Computed values

FeZrTe (F-43m), temperature: 600, bands: hse06, doping: 21 / Boltzmann transport at a constant relaxation time (r²SCAN's bands fitted to HSE06's, with spin-orbit coupling) / Seebeck coefficient with 10²¹ holes per cm³ at 600 K from the bands alone 166 μV/K / conductivity mass with 10²¹ holes per cm³ at 600 K 0.96 mₑ / complexity factor with 10²¹ holes per cm³ at 600 K 7.1 / peak power factor with holes at 600 K for 10 fs 80.8 μW/(cm K²) / peak power factor with holes at 600 K for 10 fs along the best axis 80.8 μW/(cm K²) / ratio of the best axis's peak power factor with holes at 600 K to the worst axis's at that doping 1.0
LaBi3Ge3Se9S3 (R3c) / r²SCAN / density 5.87 g/cm³ / energy above competing phases 71 meV/atom / cohesive energy 3.44 eV/atom
GaAl2As3 (Cmc21) / HISS / calculated band gap by HISS 2.31 eV / calculated excess of the least direct gap over the band gap by HISS 0.19 eV
InCsSb4 (I-4m2, No. 119) / r²SCAN / volume 37.4 Å³ per atom
B1 AlN / r²SCANh / static dielectric constant 17.5 [experiment: AlN (P63mc): static permittivity = 8.8 (298 K)]
ZnTi4B4 (Immm, No. 71) / r²SCAN / density 5.10 g/cm³ / energy above competing phases 7 meV/atom / cohesive energy 5.82 eV/atom / states at Fermi level 0.33 per eV per atom
GaSiO3 (P-31m) / r²SCAN / formation energy -2.46 eV per atom
SrGeN2 (P2_1/c, No. 14) / r²SCAN / net magnetic moment 0.00 μB per atom
ScHfC2 (R-3m) / r²SCAN / spin polarisation of the current, negative for the minority spin 0.00 % / lowest plasma frequency of any direction 6.03 eV / highest plasma frequency of any direction 6.34 eV / resistivity times mean free path 8.4 10⁻¹⁶ Ω m² / resistivity times mean free path, along the best axis 8.3 10⁻¹⁶ Ω m² / resistivity times mean free path, along the worst axis 8.6 10⁻¹⁶ Ω m²
SbBO4 (I4_1/amd, No. 141), temperature: 300 / Boltzmann equation in r²SCAN / mean lattice thermal conductivity at 300 K by the Boltzmann equation in r2SCAN 24.29 W/(m K) / lattice thermal conductivity in r2SCAN at 300 K in the worst direction 22.2 W/(m K) / ratio of the best direction's lattice thermal conductivity to the worst's at 300 K by the Boltzmann equation in r2SCAN 1.28 / mean width of the phonons, as a share of their frequency, at 300 K by the Boltzmann equation in r2SCAN 0.98 % / share of the lattice thermal conductivity that is tunnelling between modes at 300 K by the Boltzmann equation in r2SCAN 1.89 %
PdNiO3 (R-3, No. 148) / r²SCAN / density 6.95 g/cm³ / energy above competing phases 1 meV/atom / cohesive energy 4.26 eV/atom
Zn15Mg2Y2(10-14) surface (R-3m, No. 166) / r²SCAN / surface energy 1.14 J/m²